DFT results

Within DFT-r2SCAN, NaTcF5 (space group C2/c) is found to have a current spin polarization along the optimal direction of 0.0 %, a maximal altermagnetic spin-splitting energy of 0.00 eV, a mean altermagnetic spin-splitting energy ⟨ΔE⟩ of 0.000 eV and an altermagnetic (AM) stabilisation energy ΔE = min(E_non-AM) − min(E_AM) of -0.2 meV per magnetic atom.

Within DFT-HSE06, K4(SO4)Te (space group R3m) is found to have a calculated E_g (direct) of 3.26 eV.

Within DD-r2SCANH with spin-orbit coupling, Ba2HfSnO6 (space group P4/mmm) is found to have a calculated bandgap energy of 6.2 eV.

Within r2SCAN+rVV10, LuAlSe3 (space group Pnma) is found to have a net spin moment of 0.0 μB/atom.